Simulation summary

r2SCAN+rVV10, averaged at 300 K gives orthorhombic Li2SnTeO6 (Pnn2) a direction-averaged hole mass of 2.79 m_0.
r2SCAN meta-GGA predicts that monoclinic CsNaSr6Nb16O32 (Pm) (nonmagnetic calculation) has a mean atomic volume of 14 Å^3/atom.
r2SCAN+rVV10, against HSE06's band edges gives H_{i} in trigonal Cd3Sn2TeI4Br4 (P-3m1) a formation energy of H_i⁺ at the VBM of 1.18 eV.
r2SCAN+rVV10 predicts that monoclinic RbGdIn8Ga2Te12 (C2) has a theoretical band gap of 0.3 eV.
r2SCAN meta-GGA predicts that tetragonal BaScHf2N4 (P4/nmm) has an enthalpy of formation of -1.6 eV/atom.
r2SCAN meta-GGA gives TiTa2AlB4 (P63/mmc) a mean atomic volume of 11 Å^3/atom.
r2SCAN meta-GGA predicts that monoclinic AgMg8Cd7Te16 (Pm) has an enthalpy of formation of -0.8 eV/atom.
r2SCAN+rVV10 predicts that trigonal Ag2HfS3 (P31m) has an enthalpy of formation of -0.9 eV/atom.
HSE06 hybrid DFT gives Ni2PtIrO8 (Cmm2) an enthalpy of formation of -0.7 eV/atom.
r2SCAN meta-GGA predicts that cubic Zr3ON3 (I-43m) has a modulus of rigidity (G) of 92 GPa and a tensile modulus of 229 GPa.
r2SCAN meta-GGA gives tetragonal Sr8O7(O2) (P4/mmm) a mean surface energy of the equilibrium morphology of 0.51 J/m², a largest {hkl} Wulff area fraction of 45 %, an equilibrium crystal shape (ECS) flatness of 1.74, an elongation of the equilibrium morphology of 1, a sphericity of the equilibrium crystal shape of 0.79 and a formation energy ΔE_f for a 5 nm crystallite of -2.716 eV/atom.
r2SCAN meta-GGA predicts that a (101)-oriented surface of orthorhombic Li4Cu2SbP (Pmn2_1) has an E_surf of 0.4 J/m².
r2SCAN meta-GGA gives monoclinic LiFe5As4 (C2/m) a net magnetic moment μ of 0.0 Bohr magnetons per atom.
the study of adsorption in HSE06+D4 (starting from r2SCAN+rVV10's structures) predicts that a (201)-oriented surface of tetragonal SeO2 (P4_2/mbc) (slab: large) has a ΔE_H* (HSE06+D4) of -0.61 eV.
r2SCAN+U+rVV10 predicts that triclinic MgV3O6 (P1) has an enthalpy of formation of -2.6 eV/atom.
r2SCAN meta-GGA gives orthorhombic ScAl2N3 (Immm) a mean atomic volume of 9 Å^3/atom.
r2SCAN meta-GGA predicts that CsTa2O5F (Pna21) has a calculated density of 6.76 g/cm³, a ΔE vs. competing phases of -46 meV/atom and a cohesive energy (E_coh) of 6.67 eV/atom.
r2SCAN+rVV10 gives Zr2In5Te2 (I4/mmm) a calculated density of 7.50 g/cm³, a ΔE vs. competing phases of 62 meV/atom, a cohesive energy (E_coh) of 3.79 eV/atom and a total DOS at the Fermi energy of 0.21 per eV per atom.
r2SCAN meta-GGA gives orthorhombic Nb2FeNiSi2 (Pmc2_1) a mean atomic volume of 14 Å^3/atom.
HSE06 hybrid DFT predicts that monoclinic N3S4O2F (P2_1/c) has a theoretical band gap of 3.0 eV.
r2SCAN+rVV10 predicts that hexagonal CsTa3Te3 (P6_3/m) has a calculated density of 8.15 g/cm³, a ΔE vs. competing phases of 81 meV/atom, a cohesive energy (E_coh) of 5.26 eV/atom and a total DOS at the Fermi energy of 0.16 per eV per atom.
HSE06 hybrid DFT gives monoclinic LiGaZrSn2Ta2O13 (P2_1) a theoretical band gap of 5.4 eV.
r2SCAN meta-GGA gives hexagonal Zr5Pb4 (P6_3/mcm) a theoretical band gap of 0.0 eV.
r2SCANh gives SrBi12Sc10ZrO36 (P1) a net magnetic moment μ of 0.0 Bohr magnetons per atom.